DFT results

Crystal	Symmetry	Case	Functional	Remark	Result
cubic CaAlF6	#225	neutral Al vacancy defect (v_Al), vs. pure elements, 32 atoms/cell	DFT-PBEsol	-	formation energy E_f 19.2 eV
tetragonal HfWTi2O8	#115	Nb on the W site (Nb_W), substitution level 1/4	r2SCAN+SOC	-	DOS near E_F (about ±0.4 eV) 0.294 states/eV per atom
ScRuPtSn	I-4m2	(100) surface, 10.7 Å film	r2SCAN+SOC	-	E_surf 1.7 J/m²
NbMoCoAl9	P312	-	DFT-r2SCAN	-	a 4.888 Å; cell parameter along the c axis 8.702 Å
orthorhombic Sr5Ga2Bi	#69	Zn on the Ga site (Zn_Ga), substitution level 1/8	PET-OMat-S (machine-learned potential)	-	substitution energy E_sub 0.6 eV
orthorhombic Ti3Sn (010) surface	-	thickness t = 5.2 Å	r2SCAN+D3(BJ)	-	DOS near E_F (about ±0.2 eV) 1.752 states/eV per atom
LaAg4Al2	-	(100)-cut slab, approximately 10 Å thick, indexed in the unit cell of the ordered structure	HSEsol	-	work function Φ 3.8 eV
K2NiF4-type Ca2SiO4	I4/mmm	(100) surface, 7.1 Å film	DFT (LDA)	-	calculated E_g 3.0 eV
ilmenite-type MgTiO3	-	As on the Ti site (As_Ti), substitution level 1/8	LDA+U	-	total magnetic moment per cell 1 μB; maximum atom-resolved spin moment 0.242 μB
tetragonal Y5Bi4S (110) surface	#87	thickness t = 20.4 Å	HSEsol	-	DOS near E_F (about ±0.2 eV) 0.252 states/eV per atom
monoclinic Ti5In6	#12	Nb on the Ti site (Nb_Ti) (site 2 of 3), substitution level 1/15	PET-OMat-S (machine-learned potential)	-	substitution energy E_sub 0.6 eV
rhombohedral La6TaO12	#148	neutral Cu interstitial (Cu_i), 38-atom supercell	DFT-r2SCAN	-	maximum atomic displacement in the host lattice 0.366 Å
BaLaAgS3	C2/m	neutral La-on-Ag antisite, 36-atom cell	DFT-HSE06	doubtful: the moment doesn't fit the electron count, so bands are partly filled on this k-mesh	calculated largest energy gap near the Fermi level 2.084 eV; calculated ε(lowest unoccupied) − ε(highest occupied) 0.000 eV; total magnetic moment per cell 1 μB; maximum atom-resolved spin moment 0.182 μB
orthorhombic Ca2Al2O5	#46	-	DD-r2SCANH	-	calculated largest energy gap near the Fermi level 6.984 eV; calculated ε(lowest unoccupied) − ε(highest occupied) 6.984 eV
UGeO4	I41/a	(001) surface, 5.5 Å film	DFT-PBEsol	doubtful	work function Φ 4.2 eV
orthorhombic CsNa2CuO2	#69	-	DFT-r2SCAN	-	median optical transition energy E_med 6.293 eV